Calculated properties

Crystal	Symmetry	System	Theory	Result
FeInRh2(110) surface	Fm-3m, No. 225	slab thickness = 4.4 Å	r²SCAN	surface energy γ 1.6 J/m2
BaF5Y	P4/mmm, No. 123	neutral missing barium atom (VBa), 28-atom simulation cell	r²SCAN	net spin magnetisation per cell 1.924 Bohr magnetons; highest spin magnetic moment among all atomic sites 0.319 Bohr magnetons
Ir2TaTi	P4/mmm, No. 123	-	r²SCAN	density of states within about 0.4 eV of the Fermi energy 0.514 states/eV per atom
SrO2	Immm	(100) surface, 10.5 Å film	r2SCAN+D3(BJ)-ATM	surface energy γ 1.0 J/m2
Pd9YZr2	P4/mmm, No. 123	-	vdW-DF-cx	density of states within about 0.4 eV of the Fermi energy 0.157 states/eV per atom
AlHg2LiSe4	I-4, No. 82	neutral aluminum self-interstitial (Al_i), 40-atom simulation cell	LDA	computed width of the largest electronic gap close to EF 0.547 eV; computed E_LUMO − E_HOMO 0.000 eV
NiPt2Si3Ti3(11-20) surface	P3m1, No. 156	slab thickness = 4.1 Å	r²SCAN	E_vac − E_VBM 4.1 eV
F8Fe2Hf(110) surface	I-42m, No. 121	slab thickness = 7.0 Å	r2SCAN+rVV10	surface energy γ 0.9 J/m2